crystal & space group & case & method & remark & result \\
\hline
monoclinic HfO$_2$ & P2$_1$/c & Sn replacing Hf next to Sr replacing Hf, charge state -2 & r2SCAN meta-GGA & - & Bader charge of one O atom 0.9 Å from the defect center -1.30 e; Bader charge of one O atom 2.2 Å from the defect center -1.31 e; Bader charge of one O atom 2.4 Å from the defect center -1.31 e; Bader charge of one O atom 2.6 Å from the defect center -1.34 e; Bader charge of one Hf atom 2.9 Å from the defect center 2.62 e; Bader charge of one Hf atom 3.1 Å from the defect center 2.64 e \\
Mg/Ta(110), single adatom at a close-packed step & - & - & r2SCAN+rVV10 & this method missed its lab check on barriers; the slab's magnetism may be an artefact & diffusion barrier for hopping along the lower step edge 0.150 eV; activation energy for hopping down over the step edge, starting at the upper edge 0.596 eV \\
α-quartz SiO$_2$ & - & C replacing O next to a Na interstitial defect, charge 0, spin 1/2, about C1 symmetry, nucleus: Si with 3 O at 1.61 to 1.62 Å and 1 C at 1.82 Å, 1.82 Å from the atom with the most spin & DD-PBE0 on HSE06 geometries & - & Voronoi spin population of the atom 0.013 electrons \\
rutile SnO$_2$ & - & In replacing Sn next to In replacing Sn, charge -1, spin 1/2, about Cs symmetry, nucleus: In with 6 O at 2.09 to 2.25 Å, part of the defect, 2.25 Å from the atom with the most spin & DD-PBE0 on HSE06 geometries & the isotropic part lacks core polarization & isotropic hyperfine coupling constant a$_{iso}$ for ¹¹⁵In -54.6 MHz; b(¹¹⁵In) (A∥ = a + 2b) -1.85 MHz \\
MoP & P$\bar{6}$m2 & Na replacing Mo & optB86b-vdW on r2SCAN geometries & not checked against measurements & Na impurity formation energy, referenced to bulk Na and bulk Mo 2.51 eV \\
gas-phase reaction Mo(thd)3 + NH3 → Mo(NH2)(thd)2 + Hthd & - & thd: 2,2,6,6-tetramethyl-3,5-heptanedionato & ωB97M-V & not checked against measurements; a lower saddle may have been missed; the barrier from the reactants' complex may be much higher & enthalpy of activation at 298 K (one step, relative to separated reactants) 189.7 kJ mol⁻¹; ΔG^‡ at 298 K, 1 bar for one step, referenced to isolated reactants 247 kJ mol⁻¹; ΔG^‡ at 500 K, 1 bar for one step, referenced to isolated reactants 285 kJ mol⁻¹; ΔG^‡ at 700 K, 1 bar for one step, referenced to isolated reactants 323 kJ mol⁻¹; S(TS) − ΣS(separated reactants) at 298 K and 1 bar, one step -192 J/(mol K) \\
bare Al(111) & - & ordered monolayer of the phosphonic acid C8H19O3P (R-PO(OH)2 → RPO3* + H2, R = octyl) & r2SCAN+rVV10 on rev-vdW-DF2 geometries & not checked against measurements; a thicker slab binds a little more weakly; a small difference, which magnifies errors & differential reaction energy per molecule from 3.63 to 4.15 molecules/nm² (negative = favorable) -4.1 eV \\
intermediate of the gas-phase silylation Ir(acac)(CO)2 + Si2Cl6 → Ir(SiCl3)(CO)2 + SiCl3OC(CH3)(CHC(CH3)(O)) & - & singlet, whose only reacting bonds are the old Ir-O and the new Ir-Si, off the path; acac: acetylacetonate & ωB97X-D3(BJ) & - & r(Ir–O) of the scissile bond 2.05 Å; Mayer bond order for the iridium–oxygen bond that undergoes cleavage in the reaction 0.83; length of the Si-Si bond cleaved in the reaction 3.34 Å; Mayer bond index of the scissile Si–Si bond 0.09; Ir-Si bond distance (bond that forms during the reaction) 2.37 Å; Ir–Si Mayer BO (bond made in the reaction) 0.82 \\
wurtzite GaN & P63mc & Be on Ga's site next to a vacancy of Ga, charge -1, spin 3/2, about C1 symmetry, nucleus: N with 1 Be at 1.76 Å and 2 Ga at 1.93 Å, with the most spin & DD-PBE0 on HSE06 geometries & - & ¹⁴N isotropic hyperfine coupling constant 9.44 MHz; dipolar hyperfine coupling T of ¹⁴N (A∥ = A$_{iso}$ + 2T) 12.8 MHz; e²Qq/h (¹⁴N) 4.33 MHz; Voronoi spin population of the atom 0.846 electrons \\
HfSiO$_4$ & I4$_1$/amd & La replacing Hf next to Ti replacing Hf, charge +1, spin 1, about C1 symmetry, nucleus: O with 1 Si at 1.64 Å and 1 Hf at 2.07 Å, with the most spin & HSE06 hybrid DFT & - & isotropic ¹⁷O HFCC -29.7 MHz; anisotropic ¹⁷O hyperfine coupling constant b (A∥ = a + 2b) -49.2 MHz; e²qQ/h for ¹⁷O -9.71 MHz; electric field gradient asymmetry parameter 0.75; Voronoi spin population of the atom 0.601 electrons; s-orbital spin population in the atom's PAW sphere 0.012 electrons \\
one Cs atom on free-standing monolayer 1H-MoTe2 with O in place of one Te of the upper face & - & where it lands from above, in a periodic sheet of 63 atoms & HSE06+rVV10 on r2SCAN+rVV10 geometries & - & HOMO energy relative to the vacuum level on the atom's side -4.15 eV; bottom empty electronic level, measured from the vacuum level on the side where the atom sits -3.23 eV \\
clean Co(0001) & - & surface Co atom (bonded to 9 Co, and to Mg of the adsorbate; 0.1 Å below the adsorbate-free surface's top heavy atom; one of 3 alike) beside intact adsorbed MgCp2, adsorption density 1.19 nm⁻² & RPBE ΔSCF on r2SCAN+rVV10 geometries & its lab check passed, but had no case like this; partly dissociated, with a bond stretched by over 18%; at best metastable, as a reacted form is lower; about the mean of a spin-split line & Co 2p3/2 core-level shift with respect to the substrate line -0.12 eV \\
InGaZnO4 & P2/m & Co on Ga's site, Ga and Zn ordered in rows, charge -1, spin 3/2, about Cs symmetry, nucleus: Zn with 4 O at 1.94 to 2.01 Å, 3.31 Å from the atom with the most spin, mean of 2 alike & PBEsol on HSE06 geometries & the sign means little, as η is near 1 & zinc-67 nuclear quadrupole coupling constant (NQCC) -7.42 MHz \\
amorphous Si$_3$N$_4$ terminated with 4.3 F and 4.3 NH per nm² & - & Ga atom (bonded to 3 C, and to N of the surface) of intact adsorbed GaMe3, adsorption density 0.86 nm⁻² & PBEsol ΔSCF on r2SCAN+rVV10 geometries & its lab check passed, but had no case like this; one small patch, and a learned potential made the glass; the surface is metastable, as it has a lower form; its calibration, in a metal, may not carry over & binding energy E$_b$ of the gallium 2p3/2 level with respect to the vacuum level of the surface without adsorbates (calibrated to one measured line) 1120.83 eV \\
Si$_3$H$_8$(ads) → SiH$_3$SiH$_2$(ads) + SiH$_3$(ads) on Si-terminated TiSi$_2$(111) (C54 phase) precovered with 4.4×10¹⁴ CH$_3$CH(CH$_3$)O per cm² & - & surface cell area 1.36 nm² & harmonic transition-state theory on optB88-vdW//rev-vdW-DF2 & the same calculation in rev-vdW-DF2 missed its lab check on clean surfaces' barriers; the surface itself rearranges; the layer rearranges into a lower form than its reference; an adsorbed state may be short-lived; it may split as it lands; the layer has a lower arrangement that the search missed; the saddle has no imaginary mode on a rigid slab; counts from the reactant's rearranged layer; the top may be too high, as its layer is in a higher form than the reactant's; the search may have missed a lower arrangement of the layer & decadic logarithm of the forward rate coefficient in s⁻¹ at 200 °C -18.8; decadic logarithm of the forward rate coefficient in s⁻¹ at 300 °C -14.1; decadic logarithm of the forward rate coefficient in s⁻¹ at 400 °C -10.7 \\
V_Al near the SiO$_2$/Al$_{0.25}$Ga$_{0.75}$N interface on the polar faces of Al$_{0.25}$Ga$_{0.75}$N & - & 0.6 Å into the Al0.25Ga0.75N from interface 1, the metal face, (0001), of Al0.25Ga0.75N against SiO2, at a site bonded to 3 N + 1 O & HSE06 hybrid DFT & one site in one model & spin-only total magnetic moment of the supercell, charge state +1 0.00 μB; minimum nitrogen–nitrogen separation across the vacancy in the +1 charge state 1.24 Å \\
MgZn$_3$Se$_4$ & P$\bar{4}$3m & Ti interstitial defect, ordered phase of the alloy & r2SCAN with HSE06 band edges & a lower state may be missing; a charge may not be stable; a further charge may be stable & most positive stable charge 4 e \\
Ge(100)-(2×1), with one H on each dimer atom, after replacing 3.1 H per nm² by F & - & removal of one surface atom as GeF(g), 1.28 nm² cell & RPBE//r2SCAN+rVV10 & not checked against measurements; an upper bound & E$_{removal}$ (easiest site found, any ligands from the surface) 3.63 eV \\
amorphous In-Ga oxide (In:Ga = 1:5) & - & O atom (bonded to 3 Ga; to 4 Ga without the defect; 3.40 Å from the defect) at interstitial H (charge -1; as a hydroxyl; nearest metals Ga at 2.3 Å, Ga at 2.8 Å, Ga at 2.8 Å, Ga at 2.8 Å and Ga at 3.2 Å) & LAK on r2SCAN geometries & such values missed their lab check; a learned potential made the glass; the structure isn't a minimum in HSE06; metals trap two of the electrons, and in HSE06 such forms are almost never as stable as charge +1 & ¹⁷O quadrupole coupling C_Q (eQV_zz/h) 5.02 MHz \\
antipolar orthorhombic (Pbca) ZrO2 with Eu on 12.5% of the cation sites and compensating vacancies on 3.12% of the O sites & - & stress-free, one quasi-random Zr28Eu4O62 cell & r2SCAN+rVV10 & - & Bader charge of Eu (average) 2.22 e; Bader charge of Zr (average) 2.68 e; Bader charge of O (average) -1.35 e \\
bare tetragonal SrTiO3(001), SrO-ended & - & recoil ejection of O from the surface, kick along the outward normal to the O atom, which has 1 O-Ti and 4 O-Sr bonds to the surface and is outermost, 1.21 nm² cell at 0 K & r2SCAN molecular dynamics & not checked against measurements; the fragment may still share charge with the slab where its flight was stopped; from the kinematics of one elastic head-on hit from behind, so not a sputtering threshold & minimum He ion energy needed to transfer the threshold recoil energy 15.0 eV; minimum Ne ion energy needed to transfer the threshold recoil energy 9.72 eV; minimum Ar ion energy needed to transfer the threshold recoil energy 11.7 eV; minimum Kr ion energy needed to transfer the threshold recoil energy 17.8 eV; minimum Xe ion energy needed to transfer the threshold recoil energy 24.8 eV; min. e-beam energy for threshold recoil 65.7 keV \\
wurtzite Zn0.67Mg0.33O with Ce on 2.08% of the cation sites and compensating vacancies on 2.08% of the cation sites & - & stress-free, one quasi-random Zn30Mg16CeO48 cell, uniform polarization reversal through the layered hexagonal structure & r2SCAN+rVV10 & - & mean anion displacement between the two polarization states, relative to the cations 1.246 Å; effective charge per anion over the polarisation reversal path -2.01 e \\
gaseous B(OH)3 & - & name: trihydroxyborane & binary-encounter-Bethe (BEB) theory on G0W0 levels//ωB97X-D3(BJ) & not checked against measurements & electron energy E$_{max}$ at peak ionization cross section 94 eV \\
clean Mo(110) & - & band of the antisymmetric C-H stretch of CH3 bonded to Al (2 modes per cell) at the reacting site after the step AlHMe2 → AlMe2* + H*, cell area 1.1 nm² & r2SCAN+rVV10 & not checked against measurements; the product may have lower forms & out-of-plane IR intensity per cell 1.1 km/mol \\
amorphous indium gallium oxide with an atomic In:Ga ratio of 1:1 & - & In atom (bonded to 6 O; 2.69 Å from the defect) at interstitial H (charge -1; as H on metal; nearest metals Ga at 1.6 Å, In at 2.0 Å, Ga at 2.7 Å, In at 2.7 Å and Ga at 3.3 Å) & LAK on r2SCAN geometries & such values missed their lab check, which had only other elements; a learned potential made the glass; usually not the lowest form at this charge & quadrupole coupling constant C_Q of ¹¹⁵In 184 MHz \\
thermal ALD of TiAl on Al-terminated γ-TiAl(110) from TiI4, then Al(CH3CH(CH2)CH3)3 & - & doses: 10 Pa for 2 s then 100 Pa for 10 s, with 5 s purges & a mean-field microkinetic model on optB88-vdW//rev-vdW-DF2 (worse than guessing on published processes) & this model missed its lab check; saturation is unsure, as dense layers rebuild the surface; no growth of TiAl, with solid C favoured; that may be false, as this functional puts deposition too far uphill; the co-reactant alone keeps depositing its own metal & net Al GPC at 400 °C 0.25 atoms/nm²; net Ti GPC at 400 °C 0.077 atoms/nm² \\
2H-phase MoSe$_2$ (P63/mmc) with 4.17% Re-for-Mo substitution (dopant concentration 6.7×10²⁰ cm⁻³) & - & layered bulk, neutral dopants in a periodic supercell, undoped r2SCAN+rVV10 lattice parameters, without SOC & LAK on r2SCAN+rVV10 geometries & not checked against measurements & E$_V$(doped) − E$_V$(undoped) with the host cores aligned -0.037 eV; valence-band-edge spectral weight after doping 98 %; rhenium character of the valence band edge 2.2 %; valence band edge spin splitting (minority minus majority) 0.036 eV; shift of the conduction band minimum on doping, referenced to the host atomic cores -0.041 eV; conduction-band-edge spectral weight after doping 92 % \\
amorphous indium zinc oxide with an atomic In:Zn ratio of 1:1 & - & Zn atom (bonded to 3 O; to 4 O without the defect; 2.45 Å from the defect) at interstitial H (charge +1; as a hydroxyl; nearest metals Zn at 2.5 Å, In at 2.6 Å, In at 2.6 Å, In at 2.7 Å and In at 3.1 Å) & r2SCAN meta-GGA & such values missed their lab check; a learned potential made the glass; includes a lasting rearrangement of the glass & ⁶⁷Zn quadrupole coupling C_Q (eQV_zz/h) 57.6 MHz; quadrupolar asymmetry parameter η$_Q$ 0.10 \\
cleavage by two HF of the Si–N bond of Si(OSiH$_3$)$_2$(NH$_2$)–NHSiH$_3$, a silicon oxynitride cluster, in aqueous medium & - & explicit solvation by 3 extra waters, 1 molar etchant in preassociated form, associative channel & ωB97M-V/C-PCM//B3LYP-D4 & this method missed its lab check; the change with temperature is unreliable; probably overstates the barrier, as another protonated group would leave first; rough, as its top isn't a saddle; ωB97M-V's Si-N barriers are far below those from measured etch rates & common logarithm of the transition-state theory (TST) rate per bond per second with 1 molar pre-associated etchant at 80 °C 9.3 \\
gas-phase dissociative ionization e⁻ + ScH(OiPr)2 → Sc(OiPr)2 + H⁺ + 2 e⁻ & - & - & ωB97M-V//ωB97X-D3(BJ) & not checked against measurements & E$_{th}$ (thermochemical, 0 K) 16.58 eV \\
lone Mo ad-atom directly on GaAs(110), with no layer in between & - & any adsorbate–surface reaction included & rev-vdW-DF2 & the same calculation in r2SCAN+rVV10 missed its lab check; may include a change of the surface itself; an atom lies within the surface; it reacts with the surface, and a lower structure may well be missing & adatom adsorption energy vs. free atom, sign chosen so that positive means bound 4.14 eV \\
elementary step SiH$_4$(ads) → SiH$_3$(ads) + H(ads) on CO-precovered (5.7 nm⁻²) δ-Ni$_2$Si(100) with Ni termination, indexed in the b < a < c setting & - & surface cell area 1.05 nm² & RPBE//rev-vdW-DF2 & the layer rearranges into a higher form than its reference, and a lower one may exist; it may split as it lands; no saddle was found on the path; the top lies below the separated reactants or products & E$_a$ along the proposed path (from the adsorbed reactant) 0.07 eV \\